DFT results

With r2SCAN, we obtain for Ag₆AsPSe₈ in Pm, #6 a ΔHf of -0.14 eV atom⁻¹. Calculations on Pt4NiPd5Cu2 in I4/mmm with MACE-MPA-0 (machine-learned potential) yield a ΔHf of -0.07 eV atom⁻¹. With SG4, we obtain for V5Ir in Cmmm (remark: doubtful: it includes the strain energy of another functional's geometry) a ΔHf of -0.32 eV atom⁻¹. With PET-OMat-S (machine-learned potential), we obtain for Fe₃Co₂Ni in P4mm, #99 a ΔHf of 0.03 eV atom⁻¹. With SevenNet-l3i5+D3(BJ) (machine-learned potential), we obtain for SrMg₅O₆ in C2/m, #12 a ΔHf of -2.70 eV atom⁻¹. Calculations on Ca₃PBr₂Cl in P4/mmm, #123 with LDA yield a ΔHf of -2.09 eV atom⁻¹. Calculations on Ta₂W₂Mo in R3̄m, #166 with LDA (remark: doubtful: it includes the strain energy of another functional's geometry) yield a ΔHf of -0.07 eV atom⁻¹. With SevenNet-0 (machine-learned potential), we obtain for W5Al in C2/m a ΔHf of -0.07 eV atom⁻¹. Calculations on CuAg₃Bi₂O₈ in P1̄, #2 with r2SCAN yield a ΔHf of -0.64 eV atom⁻¹. Calculations on Ag2Al2Se3Te in C2 with r2SCAN yield a ΔHf of -0.66 eV atom⁻¹. Calculations on SrZrO₃ in C2/c, #15 with MS-B86bl (remark: doubtful: it includes the strain energy of another functional's geometry) yield a ΔHf of -3.13 eV atom⁻¹. When SrZrO3 (Pnma) is measured, the formation enthalpy is -1767.3 kJ/mol (298 K). With PBEsol, we obtain for Cu2GeSeS2 in Cc a ΔHf of -0.31 eV atom⁻¹. Calculations on W4Ta3Mo9 in Pm-3m with r2SCAN yield a ΔHf of -0.11 eV atom⁻¹. Calculations on Ti₆CBi₂ in I4/mmm, #139 with SOGGA (remark: doubtful: it includes the strain energy of another functional's geometry) yield a ΔHf of -0.37 eV atom⁻¹. Calculations on a two-dimensional (2D) nanosheet of BiSbSTe₂ in Cm, #8 (1 ML) with optB88-vdW (remark: doubtful: it includes the strain energy of another functional's geometry) yield a ΔHf of -0.16 eV atom⁻¹. Calculations on orthorhombic CuGeO₃ with rev-vdW-DF2 yield a ΔHf of -1.30 eV atom⁻¹.